## amorphous InGaZnO4 of low density (4.75 g/cm³), Zn atom (bonded to 3 O and 1 H; to 4 O without the defect; 1.94 Å from the defect) at an O vacancy holding one H (charge +1; as H on metal; the missing O was bonded to 1 Ga and 2 Zn; nearest metals Ga at 1.8 Å, Zn at 2.1 Å, Zn at 2.8 Å, In at 3.1 Å and Ga at 3.7 Å)
r2SCAN results
remark: not checked against measurements; a learned potential made the glass; without the cell's charged background, about 0.2 eV higher per unit of positive charge; with the core hole its sign may differ
Zn 1s BE shift (initial state only) vs. mean Zn BE of the defect-free film: 0.85 eV
initial-state Zn 1s core-level binding energy shift relative to the same atom in the defect-free structure: 1.01 eV